First-principles data

Crystal; Symmetry; Case; Functional; Result; lab value
HgTe; No. 154; substitutional magnesium on the mercury site (Mg_Hg), 16.7% Mg-doped; r2SCAN-L; "theoretical largest eigenvalue gap in the neighborhood of the Fermi level 0.963 eV; theoretical gap between the highest occupied and lowest unoccupied levels 0.963 eV"; undoped HgTe (phase not stated): band gap 0.0 eV (zero-gap material)
NiAs-type TiSe(11-20); -; film 6.7 angstroms in thickness; WC; work function Φ 4.0 eV; -
scheelite-type BaWO4(001); -; film 9.4 angstroms in thickness; DFT-LDA; theoretical energy band gap 4.4 eV; -
Ag7Cu2; No. 12; neutral copper-on-silver antisite (Cu_Ag) (site 2 of 4), 36 atoms per supercell; r2SCAN meta-GGA; "average outward displacement of the defect's nearest neighbors -0.042 Å; largest atomic shift in the host crystal 0.095 Å"; -